Computed values

initially bare Al(111), then modified (added Cl: 10.9 per nm²), recoil ejection of AlCl from the surface, kick along the outward normal to the group fragment of 1 Al and 1 Cl as a whole with ligands that it shared with its neighbours, which has 7 Al-Al and 1 Cl-Al bonds to the surface and whose Al lies 5.66 Å below the highest atom, 0.83 nm² cell at 0 K, one trajectory after a recoil of 3.125 eV
functional: r2SCAN molecular dynamics
greatest force pulling the fragment of 1 Al and 1 Cl back: 1.29 eV/Å
rise of the fragment of 1 Al and 1 Cl at the greatest force: 0.51 Å
angle of its flight from the normal (as the fragment of 1 Al and 1 Cl comes clear): 6 degrees
kinetic energy of its lateral motion (as the fragment of 1 Al and 1 Cl comes clear): 0.00 eV
kinetic energy of its rotation and vibration (as the fragment of 1 Al and 1 Cl comes clear): 0.04 eV
kinetic energy of the slab (as the fragment of 1 Al and 1 Cl comes clear): 0.47 eV